Calculated properties

We ran PBEsol ΔSCF on r2SCAN+rVV10 geometries on an O atom (bonded to H and C, and to Hf of the surface; donating an H bond to O) of intact adsorbed CF3COOH on bare monoclinic HfO2(-111) (coverage 0.76 per nm²) (remark: its lab check passed, but had no case like this; at best metastable, as a reacted form is lower; a bond of the surface opens) and found that its core-level O 1s binding energy (from the vacuum level of the adsorbate-free surface, calibrated to one measured line) is 538.09 eV and its core-level O 1s binding-energy shift (relative to the substrate's own line) is 2.44 eV. When a surface O atom (bonded to Si, and to Al of the adsorbate; 0.4 Å below the adsorbate-free surface's top heavy atom; one of 2 alike) beside the adsorbed product of the step O-H* + O-AlCl2* → (O)2AlCl* + HCl (earlier: AlCl3 monomer binds at O-H and loses Cl as HCl) on OH-terminated α-cristobalite SiO2(101) bearing 4.9 single Si–OH groups per square nanometer (0.61 nm⁻² coverage) is calculated with PBEsol ΔSCF on r2SCAN+rVV10 geometries (remark: its lab check passed, but had no case like this; the product may have lower forms), the core-level O 1s binding energy (from the vacuum level of the adsorbate-free surface, calibrated to one measured line) is 537.14 eV and the core-level O 1s binding-energy shift (relative to the substrate's own line) is -0.80 eV. We ran r2SCAN ΔSCF on r2SCAN+rVV10 geometries on a surface O atom (bonded to 2 H and Al; donating 2 H bonds to O; level with the adsorbate-free surface's top heavy atom) beside reacted H2S (split into SH (on Al) and H (on O)) on hydroxylated α-Al2O3(1-102) (4.1 terminal OH/nm², 4.1 bridging OH/nm²) (0.82 nm⁻² coverage) (remark: its lab check passed, but had no case like this; other products may be lower) and found that its core-level O 1s binding energy (from the vacuum level of the adsorbate-free surface, calibrated to one measured line) is 538.04 eV, its core-level O 1s binding-energy shift (relative to the substrate's own line) is 2.22 eV, its initial-state part of the O 1s shift (relative to the substrate's own line) is 1.26 eV and its final-state (screening) part of the O 1s shift (relative to the substrate's own line) is 0.96 eV. When a surface O atom (bonded to H and Ga, and to Ga of the adsorbate; 0.3 Å below the adsorbate-free surface's top heavy atom) beside the adsorbed product of the step O-H* + GaEt3 → O-GaEt2* + C2H6 on hydroxylated (010) surface of β-Ga2O3 with OH densities of 5.8 nm⁻² (terminal) and 5.8 nm⁻² (bridging) (0.73 nm⁻² coverage) is calculated with PBEsol ΔSCF on r2SCAN+rVV10 geometries (remark: its lab check passed, but had no case like this; the product may have lower forms), the core-level O 1s binding energy (from the vacuum level of the adsorbate-free surface, calibrated to one measured line) is 537.32 eV and the core-level O 1s binding-energy shift (relative to the substrate's own line) is 1.55 eV. When a surface O atom (bonded to Zn, and to Si of the adsorbate; accepting 2 H bonds from O; 0.1 Å above the adsorbate-free surface's top heavy atom) beside the adsorbed product of the step O-H* + SiH2(NEt2)2 → O-SiH2(NEt2)* + HNEt2 on hydroxylated hexagonal (wurtzite) ZnO(10-10) with terminal OH at 3.0, bridging OH at 3.0 and H2O at 3.0 per nm² (0.75 nm⁻² coverage) is calculated with HSE06 ΔSCF on r2SCAN+rVV10 geometries (remark: its lab check passed, but had no case like this; the product may have lower forms), the core-level O 1s binding energy (from the vacuum level of the adsorbate-free surface, calibrated to one measured line) is 535.24 eV and the core-level O 1s binding-energy shift (relative to the substrate's own line) is 0.29 eV. When a surface O atom (bonded to 3 In, and to Ti of the adsorbate; 0.5 Å below the adsorbate-free surface's top heavy atom; O-In 2.13 to 2.22 Å, O-adsorbate Ti 2.46 Å) beside reacted TiCl4 (split into Cl3Ti (on In and O) and Cl (on In)) on bare bixbyite In2O3(111) (coverage 0.56 per nm²) is calculated with HSE06 ΔSCF on r2SCAN+rVV10 geometries (remark: its lab check passed, but had no case like this; other products may be lower), the core-level O 1s binding energy (from the vacuum level of the adsorbate-free surface, calibrated to one measured line) is 534.94 eV and the core-level O 1s binding-energy shift (relative to the substrate's own line) is 0.04 eV. We ran HSE06 ΔSCF on r2SCAN+rVV10 geometries on an O atom (bonded to 2 H, and to Ga of the surface) of intact adsorbed H2O on bare, unpassivated (110) GaAs (0.74 nm⁻² coverage) (remark: its lab check passed, but had no case like this) and found that its core-level O 1s binding energy (from the vacuum level of the adsorbate-free surface, calibrated to one measured line) is 538.57 eV. When a surface O atom (bonded to Ga and In, and to Sn of the adsorbate; 0.4 Å below the adsorbate-free surface's top heavy atom) beside the adsorbed product of the step O-Sn(iPr)(NMe2)2* + H2O → O-Sn(iPr)(NMe2)(OH)* + HNMe2 (earlier: Sn(iPr)(NMe2)3 binds at O-H and loses NMe2 as HNMe2) on amorphous InGaZnO4 with 6.9 OH per nm² (coverage 0.86 per nm²) is calculated with HSE06 ΔSCF on r2SCAN+rVV10 geometries (remark: its lab check passed, but had no case like this; one small patch, and a learned potential made the glass; the surface is metastable, as it has a lower form; the product may have lower forms), the core-level O 1s binding energy (from the vacuum level of the adsorbate-free surface, calibrated to one measured line) is 534.87 eV and the core-level O 1s binding-energy shift (relative to the substrate's own line) is 0.33 eV. We ran HSE06 ΔSCF on r2SCAN+rVV10 geometries on an O atom (in C6H15O3Ti; bonded to C and Ti, and to Ti of the surface) of the adsorbed product of the step O-H* + Ti(OEt)4 → O-Ti(OEt)3* + EtOH on hydroxylated anatase TiO2(001) at a terminal OH coverage of 4.7 nm⁻² (0.78 nm⁻² coverage) (remark: its lab check passed, but had no case like this; the real surface's full reconstruction is left out; the product may have lower forms) and found that its core-level O 1s binding energy (from the vacuum level of the adsorbate-free surface, calibrated to one measured line) is 537.08 eV and its core-level O 1s binding-energy shift (relative to the substrate's own line) is 1.32 eV. When an added O atom (bonded to 3 W at 2.11 to 2.26 Å and 2 Hf at 2.41 to 2.43 Å; 1.4 Å outside the electrode's outer plane) at interstitial O (1.4 Å outside the electrode's outer plane) in a stack of amorphous HfO2 between W(110) electrodes with 6.2 more O per nm² is calculated with PBEsol ΔSCF on r2SCAN geometries (remark: atoms' shifts narrowly missed their lab check; one small model of the interface; the stack has a lower, rebuilt form; the oxide's binding energies are probably too high), the core-level O 1s binding energy (from the Fermi level, calibrated to one measured line) is 531.40 eV. When an O atom (bonded to C, and to Cu of the surface) of intact adsorbed acetic acid on bare Cu2O(111) (coverage 0.81 per nm²) is calculated with PBEsol ΔSCF on r2SCAN+rVV10 geometries (remark: its lab check passed, but had no case like this; another termination may be more stable; the surface is metastable, as it has a lower form; includes a rearrangement of the slab), the core-level O 1s binding energy (from the vacuum level of the adsorbate-free surface, calibrated to one measured line) is 538.05 eV and the core-level O 1s binding-energy shift (relative to the substrate's own line) is 2.05 eV. We ran PBEsol ΔSCF on r2SCAN+rVV10 geometries on an O atom (in C3NiO3; bonded to C, and to W of the surface; one of 2 alike) of the adsorbed product of the step Ni(CO)4 → Ni(CO)3* + CO* on clean W(110) (0.88 nm⁻² coverage) (remark: its lab check passed, but had no case like this; the product may have lower forms) and found that its core-level O 1s binding energy (from the Fermi level, calibrated to one measured line) is 530.90 eV. We ran RPBE ΔSCF on r2SCAN+rVV10 geometries on an O atom (in C6H5CoO; bonded to C, and to Cu of the surface) of the adsorbed product of the step CoCp(CO)2 → Co(C5H5)(CO)* + CO* on bare Cu(100) (coverage 0.99 per nm²) (remark: its lab check passed, but had no case like this; the product may have lower forms) and found that its core-level O 1s binding energy (from the Fermi level, calibrated to one measured line) is 531.43 eV. We ran PBEsol ΔSCF on r2SCAN+rVV10 geometries on a surface O atom (bonded to Ga, and to Si of the adsorbate; level with the adsorbate-free surface's top heavy atom) beside the adsorbed product of the step O-H* + SiH3(NiPr2) → O-SiH3* + HNiPr2 on GaN(0001) with OH (θ = 3/4) and H2O (θ = 1/4) coadsorbed on separate top-layer Ga atoms (0.95 nm⁻² coverage) (remark: its lab check passed, but had no case like this; the slab has an unscreened polarization field; the surface is metastable, as it has a lower form; the slab's own field lowers the top's lines by roughly 0.2 eV against the substrate's; the product may have lower forms) and found that its core-level O 1s binding energy (from the vacuum level of the adsorbate-free surface, calibrated to one measured line) is 535.63 eV.